DFT results

Calculations on Ir₇Co₄Fe (#10) with GGA-PBEsol yield a ΔH_mix relative to Fe₅Ir₇ (Cmmm) and Co₅Ir₇ (Cmmm) of -4.808 meV atom⁻¹, a Poisson's ratio (Voigt–Reuss–Hill average) of 0.249, a vL (polycrystal) of 5.476 km/s, a polycrystalline transverse sound velocity of 3.164 km/s and a Debye temperature from elastic constants of 449.6 K.